Simulation summary

a vacuum-separated Hf0.5Zr0.5O2 (101) slab containing 6 cation planes and constructed from the tetragonal structure (space group P42/nmc) (indexed on a 3.6 × 3.6 × 5.2 Å cell, Hf and Zr in alternate planes, bare, doped with 1 Ta for Hf and 1 N for O per 45 Å² cell, dopants in the second cation layer) was studied in r2SCAN on r2SCAN+rVV10 geometries (remark: the same calculation in r2SCAN+rVV10 missed its lab check; the doped film is only metastable; the doped film is only metastable with the dopants in the middle), where its dopant segregation energy referenced to the mid-film site, negative when segregation is favored equals -0.393 eV per Ta.
Within PBEsol on r2SCAN+rVV10 geometries, a free-standing (100) slab of polar orthorhombic (Pca21) HfO2 with 6 cation layers (polar axis c, 1×2 cell, bare, doped with 1 Ta for Hf and 1 N for O per 51 Å² cell, dopants in the second cation layer) (remark: the same calculation in r2SCAN+rVV10 missed its lab check; the doped film is only metastable; the doped film is only metastable with the dopants in the middle) is found to have a dopant segregation energy referenced to the mid-film site, negative when segregation is favored of -0.187 eV per Ta.
Within PBEsol on r2SCAN+rVV10 geometries, a free-standing (-111) film of 6 cation layers cut from monoclinic (P21/c) ZrO2 (bare, doped with 1 Ta for Zr and 1 N for O per 44 Å² cell, dopants in the outermost cation layer) (remark: the same calculation in r2SCAN+rVV10 missed its lab check) is found to have a dopant segregation energy referenced to the mid-film site, negative when segregation is favored of -0.391 eV per Ta.